{"formula": "the reaction CH2C* → CH2* + C* on Ru(0001)", "xc": "RPBE//rev-vdW-DF2", "activation barrier from the adsorbed reactant [eV]": 1.56}